Computed values

r2SCAN+rVV10 gives the 8-formula-unit SrZrO3 perovskite supercell with 1 Mg substituted for Sr (stress-free, space group Pm) (remark: not checked against measurements) an effective coordination number of Mg of 4, a largest displacement of Mg from its ideal site of 0.85 Å, a mean bond length of Zr of 2.098 Å, a shortest bond of Zr of 2.036 Å, an effective coordination number of Zr of 5.9 and a largest displacement of Zr from its ideal site of 0.12 Å.